Computed values

- molybdenum monoarsenide (MoAs) in I4₁md, No. 109: DFT-LDA bulk modulus 213 GPa
- 1T-tantalum(IV) selenide, (0001) plane strained biaxially by -2%: r2SCAN+rVV10 density of states within about 0.2 eV of the Fermi level 0.462 states/eV per atom, mean Fermi velocity 5.784 10⁵ m/s, energy relative to the unstrained cell 9.895 meV/atom, mean in-plane stress, positive in tension -3.618 GPa
- GeP₂Pb in R3m, No. 160, at p = 3 GPa: rev-vdW-DF2 change in volume -9.196 %
- BiSbSe₃, freestanding sheet, biaxial strain ε∥ = +4.8%: GGA-PBE ionization energy 5.93 eV